DFT results

When a Ca–F defect pair (Ca_Ga–F_N) in GaN (gallium nitride) (charge +1, Cs symmetry) is calculated with HSE06 at r²SCAN's lattice, the interatomic distance d_F–Ga from the defect F, averaged over 2 adjacent Ga atoms is 2.130 Å.